First-principles data

(100) AuCaIn surface (Pnma), 7.3 Å thick film by WC (remark: doubtful: it includes the strain energy of another functional's geometry) → E_surf 1.09 J/m²
SrRhNiGa2 (I-4m2), (100) surface, 8.2 Å film by HSE06 hybrid DFT (remark: doubtful: it includes the strain energy of another functional's geometry) → E_surf 1.16 J/m²
(100) BaSiSr surface (Pnma), 16.8 Å thick film by r2SCAN meta-GGA → E_surf 0.54 J/m²
(10-10) CuGe2Mg3Y3 surface (P-62m), 12.4 Å thick film by PET-MAD-S 1.6 (machine-learned potential) → E_surf 1.31 J/m²
(010) BCoNi surface (Fdd2), 9.2 Å thick film by HSEsol (remark: doubtful: it includes the strain energy of another functional's geometry) → E_surf 2.66 J/m²
(110) CrMn2Si surface (P4/mmm), 7.9 Å thick film by WC (remark: doubtful: it includes the strain energy of another functional's geometry) → E_surf 2.66 J/m²
MgHf4Zn (P4/mmm), (110) surface, 8.9 Å film by MACE-MPA-0 (machine-learned potential) → E_surf 1.57 J/m²
(11-20) Mg2PbS3 surface (P-3m1), 5.7 Å thick film by r2SCAN meta-GGA → E_surf 0.83 J/m²
(110) HfRh5Y4 surface (P4/mmm), 7.0 Å thick film by HSE06 hybrid DFT (remark: doubtful: it includes the strain energy of another functional's geometry) → E_surf 1.42 J/m²
(10-10) AuCaSb surface (P63mc), 12.1 Å thick film by r2SCAN meta-GGA → E_surf 0.82 J/m²
(11-20) BaGePtSr surface (R3m), 4.4 Å thick film by SevenNet-l3i5 (machine-learned potential) → E_surf 0.43 J/m²
(110) Al4GaY5 surface (P4/mmm), 10.1 Å thick film by HSE06 hybrid DFT (remark: doubtful: it includes the strain energy of another functional's geometry) → E_surf 1.13 J/m²